According to GGA-PBEsol, a neutral vacancy on the Hf sublattice (site 1 of 2) in Hf3Zr2CN4 (C2/m) (relative to the pure elements, supercell of 30 atoms) has a defect formation energy of 3.20 eV. According to PET-OMat-S (machine-learned potential), a neutral Ni vacancy (site 1 of 4) in Sc3Ni7P4 (C2/m) (28-atom cell, from the pure elements) has a defect formation energy of 1.44 eV. According to HSE, a neutral vacancy on the O sublattice in La3ZrO (Pm-3m) (relative to the pure elements, supercell of 40 atoms) (remark: doubtful: it includes the strain energy of another functional's geometry) has a defect formation energy of 6.75 eV. According to GGA-PBEsol, a neutral vacancy on the In sublattice (next to 1 N) in In3GaN2As2 (Cm) (relative to the pure elements, supercell of 48 atoms) has a defect formation energy of 2.06 eV. According to r²SCAN, a neutral native Cu interstitial in Ca2IrCuN (P4/mmm) (relative to the pure elements, supercell of 30 atoms) has a defect formation energy of 1.00 eV. According to GGA-PBEsol, a neutral vacancy on the Pt sublattice (site 4 of 4) in Sc2MnPt9 (P4/mmm) (relative to the pure elements, supercell of 24 atoms) has a defect formation energy of 1.85 eV. At the PET-MAD-S 1.6+D3(BJ) (machine-learned potential) level, neutral In on the Al site (site 2 of 7) in InAl7P6As2 (Cm) (relative to the pure elements, supercell of 32 atoms) shows a defect formation energy of 0.72 eV. At the HSE level, a neutral Sc-on-Mg antisite (site 1 of 3) in CaMg5Sc4 (P4/mmm) (40-atom cell, from the pure elements) (remark: doubtful: it includes the strain energy of another functional's geometry) shows a defect formation energy of 0.48 eV. According to PET-OMAD-S (machine-learned potential), a neutral vacancy on the Pt sublattice (next to 4 Pt and 4 Zn) in La2Pt5Zn5 (Pmmm) (relative to the pure elements, supercell of 24 atoms) has a defect formation energy of 1.54 eV. According to r2SCAN+SOC, a neutral Ag-on-Au antisite (next to 6 Ag, 4 Au and 2 Ge) in Au6Ag5Ge (Immm) (36-atom cell, from the pure elements) (remark: doubtful: it includes the strain energy of another functional's geometry) has a defect formation energy of 0.02 eV. According to HSE, a neutral N vacancy in Sc3AlN2 (P63/mmc) (48-atom cell, from the pure elements) (remark: doubtful: it includes the strain energy of another functional's geometry) has a defect formation energy of 4.73 eV. At the GGA-PBEsol level, a neutral Ga-on-P antisite (site 1 of 2) in Ga8P2As3Sb3 (Pm) (32-atom cell, from the pure elements) (remark: doubtful) shows a defect formation energy of 1.35 eV.